At the r²SCAN+rVV10 with HSE06 band edges level, Ir on Mo's site in 2H-MoS2 (P63/mmc) shows a zero phonon line (hole capture at charge -1) of 0.86 eV, a relaxation energy (hole capture at charge -1) of 0.18 eV, a mean phonon energy (hole capture at charge -1) of 20 meV, a classical barrier to nonradiative capture (hole capture at charge -1) of 0.61 eV and an emission width at 300 K (hole capture at charge -1) of 0.24 eV.